DFT results

orthorhombic Ca-La-Ir compound CaLaIr [Pnma] by r²SCAN -> bare conduction-electron plasma energy E_p 1.57 eV, unscreened plasma energy (minimum over polarisation directions) 1.36 eV, lowest volume plasmon energy E_p 10.40 eV, solar-weighted absorptance of an optically thick sample 51 %, T_vis of a 10 nm film 29 %, spectral extent of optical hyperbolicity 0.00 eV